Simulation summary

monoclinic HfO$_2$ (space group P2$_1$/c), hydrogen interstitial next to a niobium dopant on a hafnium site, charge -1, spin 1/2, about C1 symmetry, nucleus: O with 2 Hf at 2.02 to 2.11 Å and 1 Nb at 2.08 Å, 2.08 Å from the atom with the most spin
functional: r2SCAN on HSE06 geometries
¹⁷O quadrupolar coupling constant C$_Q$: -1.12 MHz
site spin magnetisation (Voronoi-cell integration): 0.039 electrons

HfZrO$_4$ (space group Pc), chromium dopant on a hafnium site, polar orthorhombic phase, Hf and Zr in alternate (001) planes, charge -1, spin 3/2, about C1 symmetry, nucleus: O with 1 Cr at 2.00 Å, 1 Hf at 2.03 Å and 1 Zr at 2.15 Å, 2.0 Å from the atom with the most spin
functional: PBEsol on HSE06 geometries
remark: the sign means little, as η is near 1
¹⁷O quadrupolar coupling constant C$_Q$: 2.21 MHz

rock-salt MgO, vanadium dopant on a magnesium site, charge +1, spin 1, about D4h symmetry, nucleus: O with 1 V at 2.02 Å and 5 Mg at 2.13 to 2.21 Å, 2.02 Å from the atom with the most spin, mean of 4 alike
functional: hybrid DFT (HSE06)
remark: the sign means little, as η is near 1
¹⁷O quadrupolar coupling constant C$_Q$: -1.29 MHz
η$_Q$: 0.92

A-type La$_2$O$_3$, oxygen vacancy next to an aluminum dopant on a lanthanum site, charge +1, spin 1/2, on the O site with 6 La at a mean 2.73 Å, about Cs symmetry, nucleus: O with 1 Al at 1.80 Å and 3 La at 2.52 to 2.68 Å, 5.4 Å from the atom with the most spin, mean of 2 alike
functional: r2SCAN on HSE06 geometries
¹⁷O quadrupolar coupling constant C$_Q$: -1.46 MHz
site spin magnetisation (Voronoi-cell integration): 0.039 electrons

cubic Y2O3 (space group Ia-3), Ca on Y's site next to a vacancy of O, charge 0, spin 1/2, on the Y site with 6 O at a mean 2.28 Å, about C1 symmetry, nucleus: O with 4 Y at 2.23 to 2.30 Å, 2.23 Å from the atom with the most spin
functional: r2SCAN on HSE06 geometries
¹⁷O quadrupolar coupling constant C$_Q$: -0.87 MHz
site spin magnetisation (Voronoi-cell integration): 0.011 electrons

low quartz (SiO$_2$), zirconium dopant on a silicon site next to a germanium dopant on a silicon site, charge -1, spin 1/2, about C1 symmetry, nucleus: O with 1 Si at 1.61 Å, 1 Ge at 1.95 Å and 1 Zr at 2.57 Å, 1.95 Å from the atom with the most spin
functional: r2SCAN on HSE06 geometries
remark: a lower, rearranged state exists
¹⁷O quadrupolar coupling constant C$_Q$: 3.80 MHz
site spin magnetisation (Voronoi-cell integration): 0.159 electrons

zircon-type HfSiO$_4$, fluorine dopant on an oxygen site next to a boron dopant on a silicon site, charge -1, spin 1/2, about Cs symmetry, nucleus: O with 1 Si at 1.65 Å and 2 Hf at 2.10 to 2.11 Å, 2.66 Å from the atom with the most spin
functional: r2SCAN on HSE06 geometries
remark: this charge is never the stable one
¹⁷O quadrupolar coupling constant C$_Q$: -2.32 MHz
site spin magnetisation (Voronoi-cell integration): 0.055 electrons

α-Al2O3 (space group R-3c), La on Al's site next to Mg on Al's site, charge 0, spin 1/2, about C1 symmetry, nucleus: O with 4 Al at 1.85 to 1.98 Å, 2.58 Å from the atom with the most spin
functional: r2SCAN on HSE06 geometries
¹⁷O quadrupolar coupling constant C$_Q$: 2.16 MHz
site spin magnetisation (Voronoi-cell integration): 0.026 electrons

rutile TiO$_2$ (space group P4$_2$/mnm), magnesium dopant on a titanium site next to a fluorine dopant on an oxygen site, charge 0, spin 1/2, about C1 symmetry, nucleus: O with 1 Mg at 2.06 Å and 2 Ti at 2.06 to 2.11 Å, with the most spin
functional: r2SCAN on HSE06 geometries
remark: this charge is never the stable one
¹⁷O quadrupolar coupling constant C$_Q$: -13.0 MHz
site spin magnetisation (Voronoi-cell integration): 0.799 electrons

antiferrodistortive SrTiO$_3$, vanadium dopant on a titanium site, charge -1, spin 1, about C1 symmetry, nucleus: O with 1 Ti at 1.93 Å, 1 V at 1.96 Å and 4 Sr at 2.68 to 2.81 Å, 1.96 Å from the atom with the most spin
functional: r2SCAN on HSE06 geometries
remark: some of the distortion may be the host's own
¹⁷O quadrupolar coupling constant C$_Q$: -1.35 MHz
site spin magnetisation (Voronoi-cell integration): 0.005 electrons

ZrSiO4 (space group I41/amd), La on Zr's site next to La on Zr's site, charge +2, spin 2, about C2 symmetry, nucleus: O with 1 Si at 1.65 Å and 1 Zr at 2.12 Å, with the most spin, mean of 2 alike
functional: r2SCAN on HSE06 geometries
remark: the defect's images may have set the spin's place
¹⁷O quadrupolar coupling constant C$_Q$: -8.21 MHz
site spin magnetisation (Voronoi-cell integration): 0.517 electrons

zinc-blende GaP (space group F$\bar{4}$3m), silicon dopant on a gallium site next to an oxygen dopant on a phosphorus site, charge -1, spin 1/2, about C1 symmetry, nucleus: O with 1 Si at 1.60 Å and 1 Ga at 1.94 Å, part of the defect, 2.87 Å from the atom with the most spin
functional: DD-PBE0 on HSE06 geometries
remark: this charge is never the stable one
¹⁷O quadrupolar coupling constant C$_Q$: -6.04 MHz
site spin magnetisation (Voronoi-cell integration): 0.031 electrons

alpha-quartz GeO$_2$, yttrium dopant on a germanium site next to a fluorine dopant on an oxygen site, charge -1, spin 1/2, about C1 symmetry, nucleus: O with 2 Ge at 1.74 to 1.79 Å, 1.79 Å from the atom with the most spin
functional: r2SCAN on HSE06 geometries
remark: this charge is never the stable one
¹⁷O quadrupolar coupling constant C$_Q$: -6.54 MHz
site spin magnetisation (Voronoi-cell integration): 0.149 electrons

rutile SnO2 (space group P42/mnm), Ru on Sn's site, charge +1, spin 3/2, about D2h symmetry, nucleus: O with 3 Sn at 2.05 to 2.07 Å, 3.62 Å from the atom with the most spin, mean of 4 alike
functional: r2SCAN on HSE06 geometries
¹⁷O quadrupolar coupling constant C$_Q$: 6.49 MHz
site spin magnetisation (Voronoi-cell integration): 0.002 electrons

monoclinic ZrO2 (space group P21/c), Nb on Zr's site next to interstitial H, charge +1, spin 1/2, about C1 symmetry, nucleus: O with 1 Nb at 2.08 Å and 3 Zr at 2.17 to 2.27 Å, 2.08 Å from the atom with the most spin
functional: r2SCAN on HSE06 geometries
¹⁷O quadrupolar coupling constant C$_Q$: -1.38 MHz
site spin magnetisation (Voronoi-cell integration): 0.050 electrons